Calculated properties

Within PBEsol on HSE06 geometries, an N dangling bond (backed by two Si) (charge +1; 3.4 Å into the amorphous Si3N4 from the interface at the N face (000-1) of Al0.25Ga0.75N; nearest its centre are N at 0.0 Å, N at 1.5 Å and Si at 1.8 Å) in a stack of Si3N4 on the polar faces of Al0.25Ga0.75N (remark: atoms' shifts narrowly missed their lab check; one small model of the interface; the defect has rebonded away from its first site) is found to have a defect-induced initial-state ΔE_B(N 1s) for one atom at a distance of 3.3 Å from the defect center of 0.57 eV, a defect-induced initial-state ΔE_B(Si 2p) for one atom at a distance of 3.3 Å from the defect center of 0.20 eV and a defect-induced initial-state ΔE_B(N 1s) for one atom at a distance of 3.5 Å from the defect center of 0.28 eV.